With r2SCAN, we obtain for potassium copper oxide (K3CuO3) (#176) a density of 2.75 g/cm3, a decomposition energy (negative if stable) of 31 meV per atom and a cohesive energy of 3.31 eV per atom.
With r2SCAN, we obtain for Y2CrRu3 intermetallic (#194) a density of 8.27 g/cm3, a decomposition energy (negative if stable) of 31 meV per atom, a cohesive energy of 5.34 eV per atom and a Fermi-level density of states of 0.64 per eV per atom.
With r2SCAN, we obtain for scheelite-type potassium perruthenate a density of 3.37 g/cm3 and a cohesive energy of 4.31 eV per atom. In the lab, it shows a density of 3.32 g/cm³.
Calculations on niobium manganese iron boride (Nb3Mn2FeB4) (#59) with r2SCAN yield a density of 7.12 g/cm3, a decomposition energy (negative if stable) of 39 meV per atom, a cohesive energy of 6.08 eV per atom and a Fermi-level density of states of 0.38 per eV per atom.
With r²SCAN+rVV10, we obtain for NbS2IBr (#2) a density of 4.54 g/cm3, a decomposition energy (negative if stable) of 2 meV per atom and a cohesive energy of 4.06 eV per atom.
Calculations on zirconia (#12) with PBEsol yield a density of 4.64 g/cm3. As measured, ZrO2 (phase not stated) has a density of 5.73 g/cm³ (free from Hf).
Calculations on TlNb6Te3S5 (P-6) with r2SCAN yield a density of 7.09 g/cm3, a decomposition energy (negative if stable) of 28 meV per atom, a cohesive energy of 5.10 eV per atom and a Fermi-level density of states of 0.26 per eV per atom.
Calculations on potassium iron oxide (KFe2O4) (#82) with r²SCAN+U yield a density of 3.15 g/cm3 and a decomposition energy (negative if stable) of 133 meV per atom.
With r2SCAN, we obtain for Ca3B2N4 (#12) a density of 2.68 g/cm3 and a cohesive energy of 5.47 eV per atom. Experimentally, Ca3B2N4 (β, cubic, Im-3m) has a density of 2.511 g/cm³ (calculated from X-ray cell).
Calculations on barium metatantalate (#162) with r2SCAN yield a density of 7.02 g/cm3, a decomposition energy (negative if stable) of 17 meV per atom and a cohesive energy of 7.15 eV per atom. Experiment gives BaTa2O6 (hexagonal, P6/mmm) a density of 7.65 g/cm³ (experimental density).
Calculations on sodium nickel oxide (Na2NiO2) (#36) with r²SCAN+rVV10 yield a density of 3.95 g/cm3, a decomposition energy (negative if stable) of -45 meV per atom and a cohesive energy of 3.98 eV per atom.
With PBE, we obtain for Al2Zr2O5S2 (I4/mmm) a density of 4.37 g/cm3, a decomposition energy (negative if stable) of 60 meV per atom and a cohesive energy of 6.39 eV per atom.
Calculations on CsGaS2 (I-42d) with PBE yield a density of 3.74 g/cm3, a decomposition energy (negative if stable) of 77 meV per atom and a cohesive energy of 3.36 eV per atom.
Calculations on yttrium platinum silicide (YPtSi) (#62) with PBEsol yield a density of 9.50 g/cm3 and a Fermi-level density of states of 0.44 per eV per atom.
With r2SCAN, we obtain for europium disilicate (#12) a density of 5.23 g/cm3 and a cohesive energy of 6.20 eV per atom. Experimentally, Eu2Si2O7 (type B (triclinic), P-1) has a density of 5.62 g/cm³ (powder, X-ray density).
With r2SCAN, we obtain for Mg6Ni7Al16 (Fm-3m) a density of 3.84 g/cm3, a decomposition energy (negative if stable) of -5 meV per atom, a cohesive energy of 3.86 eV per atom and a Fermi-level density of states of 0.29 per eV per atom.
With PBE, we obtain for LiCr(CN2)2 (#58) a density of 2.79 g/cm3, a decomposition energy (negative if stable) of 60 meV per atom and a cohesive energy of 5.60 eV per atom.
With r2SCAN, we obtain for Cu4O3 (I41/amd) a density of 6.06 g/cm3, a decomposition energy (negative if stable) of 5 meV per atom and a cohesive energy of 4.09 eV per atom. When it is measured, the density is 6.04 g/cm³ (paramelaconite, tetragonal).
Calculations on β-arsenic telluride (#166) with PBE yield a density of 5.91 g/cm3, a decomposition energy (negative if stable) of 11 meV per atom and a cohesive energy of 2.64 eV per atom. Experimentally, As2Te3 (C2/m) has a cohesive energy of 2.64 eV per atom (heats of formation). Experimentally, As2Te3 (monoclinic, C2/m) has a density of 6.25 g/cm³.
Calculations on Dy2AlGe2 (P4/mbm) with PBE yield a density of 7.77 g/cm3, a decomposition energy (negative if stable) of 17 meV per atom and a Fermi-level density of states of 0.43 per eV per atom.
Calculations on La2CrO2Cl4 (#2) with r²SCAN+U yield a density of 4.24 g/cm3 and a decomposition energy (negative if stable) of 61 meV per atom.
With r2SCAN, we obtain for tellurium dioxide (#206) a density of 5.52 g/cm3, a decomposition energy (negative if stable) of 66 meV per atom and a cohesive energy of 3.64 eV per atom. In experiments on TeO2 (P41212), the cohesive energy is 3.57 eV per atom (heats of formation). In experiments on TeO2 (α (paratellurite), P41212), the density is 6 g/cm³ (single crystal).
Calculations on sodium silver carbide (Na3AgC4) (#12) with r2SCAN yield a density of 2.57 g/cm3, a decomposition energy (negative if stable) of 286 meV per atom and a cohesive energy of 4.30 eV per atom.
With r²SCAN+rVV10, we obtain for CaAlGeH (#166) a density of 3.14 g/cm3, a decomposition energy (negative if stable) of 40 meV per atom and a cohesive energy of 3.61 eV per atom.
Calculations on lithium calcium silicate (#121) with r2SCAN yield a density of 2.97 g/cm3, a decomposition energy (negative if stable) of -19 meV per atom and a cohesive energy of 5.57 eV per atom.
With r²SCAN+U+rVV10, we obtain for potassium cobalt chloride (K2CoCl6) (#139) a density of 2.72 g/cm3 and a decomposition energy (negative if stable) of 67 meV per atom.
Calculations on aluminum phosphate (#5) with r2SCAN yield a density of 1.96 g/cm3, a decomposition energy (negative if stable) of 21 meV per atom and a cohesive energy of 5.90 eV per atom. When AlPO4 (phase not stated) is measured, the density is 2.57 g/cm³ (single crystal).
With r2SCAN, we obtain for Mn2Ni3Si (P63/mmc) a density of 7.29 g/cm3, a cohesive energy of 4.62 eV per atom and a Fermi-level density of states of 0.547 per eV per atom.
With r²SCAN+rVV10, we obtain for ScCrO3 (R-3) a density of 4.55 g/cm3, a decomposition energy (negative if stable) of 53 meV per atom and a cohesive energy of 6.45 eV per atom.
With r²SCAN+U, we obtain for Cs2AgNiF6 (C2/m) a density of 5.26 g/cm3 and a decomposition energy (negative if stable) of 26 meV per atom.
With r2SCAN, we obtain for ScHfTc2 intermetallic (#225) a density of 10.27 g/cm3, a decomposition energy (negative if stable) of 115 meV per atom, a cohesive energy of 6.01 eV per atom and a Fermi-level density of states of 0.93 per eV per atom.
Calculations on thorium iron silicide (ThFeSi) (#109) with PBE yield a density of 8.94 g/cm3, a decomposition energy (negative if stable) of 130 meV per atom, a cohesive energy of 5.77 eV per atom and a Fermi-level density of states of 0.92 per eV per atom.